1. CsAuClF₂ [C2/m]: DFT-PBEsol bulk modulus K 10 GPa
2. Zr₂CuSn [P4/mmm]: SevenNet-l3i5 (machine-learned potential) bulk modulus K 105 GPa
3. GaAl₂BSb₄ [Pm]: DFT-PBEsol bulk modulus K 61 GPa
4. Zr₂N₂O [I4/mmm]: SevenNet-0+D3(BJ) (machine-learned potential) bulk modulus K 132 GPa
5. MgHg₂Se₃ [P6₃mc]: PET-MAD-S 1.6 (machine-learned potential) bulk modulus K 47 GPa
6. Mg₅Si [P-62m]: PET-MAD-S 1.6 (machine-learned potential) bulk modulus K 41 GPa
7. La₃AsS₂ [Immm]: hybrid DFT (HSE06) bulk modulus K 80 GPa
8. B6N5As [Pmm2]: SevenNet-0 (machine-learned potential) bulk modulus K 241 GPa
9. LaLuSi₂O₇ [C2]: DFT-PBEsol bulk modulus K 132 GPa
10. lead telluride [P6₃/mmc]: PET-OMAD-S (machine-learned potential) bulk modulus K 37 GPa; vs lab value: PbTe (NaCl-type, Fm-3m): bulk modulus = 39.76 GPa (298 K, adiabatic)
11. GaSbNP [P3m1]: PET-OMAD-S (machine-learned potential) bulk modulus K 69 GPa
12. YV₂Ge₂ [I4/mmm]: hybrid DFT (HSE06) bulk modulus K 135 GPa
13. Ta₃NbHf₂C₆ [P3m1]: DFT-PBEsol bulk modulus K 308 GPa
14. LuSc₃In₄ [I4/mmm]: DFT-PBEsol bulk modulus K 72 GPa
15. NaLa2AgTe4 [P2/m]: DFT-PBEsol bulk modulus K 40 GPa
16. Ta₂ZrMoP₄ [Pmm2]: MACE-MPA-0 (machine-learned potential) bulk modulus K 178 GPa
17. ordered Ba₀.₅Ca₀.₅Y₂ [P4/mmm]: SevenNet-0 (machine-learned potential) bulk modulus K 26 GPa
18. NbVW₂ [Fm-3m]: DFT (r2SCAN) bulk modulus K 249 GPa
19. Zr₃MoN₄ [Pmm2]: PET-OMat-S (machine-learned potential) bulk modulus K 255 GPa
20. AgPbAsO₄ [P-1]: DFT-PBEsol bulk modulus K 41 GPa
21. Cu2GeS3 [Imm2]: DFT-PBEsol bulk modulus K 85 GPa
22. CdHgZnS₃ [Pmm2]: DFT-PBEsol bulk modulus K 66 GPa
23. ordered Ba₀.₂₅Ca₀.₇₅Te [Pm-3m]: PBEsol+D3 bulk modulus K 40 GPa
24. K3SbTe4 [I-43m]: PET-OMat-S (machine-learned potential) bulk modulus K 9 GPa